{"formula": "AlPd₂Sr₃", "sg": "P2₁/c, no. 14", "xc": "r2SCAN meta-GGA", "calculated band-gap energy [eV]": 0.00}
{"formula": "BaSnB12", "sg": "Fm-3m", "xc": "HSE06 hybrid DFT", "calculated band-gap energy [eV]": 0.85}
{"formula": "C₅H₃CuIN₃S", "sg": "P2₁/c, no. 14", "xc": "r2SCAN+rVV10", "calculated band-gap energy [eV]": 1.34}
{"formula": "Li₁₀P₄S₁₆Zn", "sg": "P1, no. 1", "xc": "HSE06 hybrid DFT", "calculated band-gap energy [eV]": 3.83}
{"formula": "Br₆CuInRb", "sg": "P1, no. 1", "xc": "r2SCAN+rVV10", "calculated band-gap energy [eV]": 0.87}
{"formula": "Cl₆Cr₂Rb", "sg": "P3̄1m, no. 162", "xc": "HSE06 hybrid DFT", "calculated band-gap energy [eV]": 0.56}
{"formula": "B₂Li₃NiO₆", "sg": "P1̄, no. 2", "xc": "HSE06 hybrid DFT", "calculated band-gap energy [eV]": 3.03}
{"formula": "AgCuLi₂S₂", "sg": "Ibam, no. 72", "xc": "HSE06 hybrid DFT", "calculated band-gap energy [eV]": 2.93}